Calculated properties

At the PBE0-D3(BJ)//ωB97X-D3(BJ) level, the gas-phase ion-pair formation e⁻ + SiMeI → SiI⁺ + CH3⁻ + e⁻ (remark: not checked against measurements) shows a thermochemical threshold energy at 0 K of 10.34 eV.
According to HSE06 on r²SCAN geometries, an O atom (bonded to 4 In at 2.13 to 2.35 Å) in amorphous In-Ga-Zn-O (In:Ga:Zn = 3:1:1) (pristine, quenched model 1) (remark: such values missed their lab check; a learned potential made the glass) has a quadrupole coupling C_Q of ¹⁷O of 3.66 MHz.
According to ωB97M-V//ωB97X-D3(BJ), the gas-phase ligand exchange Rh(acac)3 + AlH3 → RhH(acac)2 + AlH2(acac) (acac: acetylacetonate) has a Eckart tunneling factor at the highest transition state (100 °C) of 1.1, a Eckart tunneling factor at the highest transition state (200 °C) of 1, a Eckart tunneling factor at the highest transition state (300 °C) of 1 and a Eckart tunneling factor at the highest transition state (400 °C) of 1.
At the r2SCAN meta-GGA level, Co_{i} in monoclinic hafnium oxide (P21/c) (spin magnetic moments of 2 and 1 μB in charge states +1 and 0, respectively, metastable in charge state +1) (remark: the host also self-traps holes; such values missed their lab check) shows an emission width at 0 K (hole capture at charge 0) of 0.46 eV.
At the rev-vdW-DF2 level, solid Cu(C7H11N2)(C5H12Si) (C7H11N2 has SMILES CC([NH-])=CC1=NCCC1, C5H12Si has SMILES C=C[Si](C)(C)C) (molecular crystal, space group P21/c, 4 formula units per primitive cell) (remark: this method missed its lab check on differences between like compounds) shows a change in zero-point energy on sublimation of -3.3 kJ/mol.
At the B3LYP-D4/C-PCM with no outer waters level, [Ru(NO3)(OH)(H2O)4] (solvent: water) (octahedral, singlet, ligand bound by 1 O; ligand, in any protonation state: nitrate) shows a highest harmonic wavenumber of 3801 cm-1.
According to transition-state theory on optB88-vdW//r²SCAN+rVV10, the reaction SiCl4 → SiCl3* + Cl* on unpassivated, adsorbate-free p(2x2) Si(100) with asymmetric surface dimers (lateral cell area 1.18 nm², under 10 Pa of gas) (remark: r2SCAN+rVV10 missed its lab check on sticking probabilities; a by-product's leaving isn't counted; a lower path may exist; the path was followed in a higher electronic state; with estimated vibrations) has a log10 of the net rate per site in s⁻¹, ignoring competing reactions (150 °C) of 2.3, a log10 of the net rate per site in s⁻¹, ignoring competing reactions (250 °C) of 2.0, a log10 of the net rate per site in s⁻¹, ignoring competing reactions (350 °C) of 1.9 and a log10 of the net rate per site in s⁻¹, ignoring competing reactions (450 °C) of 1.8.
At the ωB97X-D3(BJ) level, gaseous AlMe2(AsH3)⁻ (singlet, anion of: (arsine)dimethylaluminium) shows a Al-C distance (center to ligand) of 2.048 Å, a Al-As distance of 2.722 Å, a smallest As-Al-C angle of 97 degrees, a largest As-Al-C angle of 98 degrees and a C-Al-C angle of 101 degrees.
According to ωB97X-D3(BJ), the transition state of the gas-phase ligand exchange Rh(C2H4)2(acac) + AlH3 → RhH(C2H4)2 + AlH2(acac) (singlet path, step 2 of 2; acac: acetylacetonate) has a Al-O distance (bond that the reaction forms) of 1.76 Å and a Al-O Mayer bond order (bond that the reaction forms) of 0.94.
According to PBEsol ΔSCF on r²SCAN+rVV10 geometries, a Ti atom (in ClTi; bonded to Cl, and to 4 Mo of the surface) of the adsorbed product of the step TiCl2* → TiCl* + Cl* (earlier: TiCl4 dissociates at its bond to Cl, then the fragment gives Cl to the face) on pristine Mo(110) (θ = 0.89 nm⁻²) (remark: not checked against measurements; the product may have lower forms; less sure for a transition metal in a compound) has a core-level Ti 2p3/2 binding-energy shift (relative to Ti bonded to 4 Cl in gaseous TiCl4, after adding the adsorbate-free surface's work function) of -5.95 eV.
According to PBE0-D3(BJ)//ωB97X-D3(BJ), gaseous PdO(OH)⁺ (triplet, cation of: hydroxooxopalladium) has an electronic energy of the quintet relative to the triplet of 0.22 eV.
At the CCSD(T)//ωB97X-D3(BJ) level, the abstraction reaction TiF4 + SiH3 → TiF3 + SiH3F in the gas phase (remark: the same calculation in ωB97M-V missed its lab check on activation energies; its basis overbinds saddles with such heavy atoms, so the barrier is probably too low) shows an activation enthalpy at 298 K (from separated reactants, doublet path) of 32.6 kJ/mol.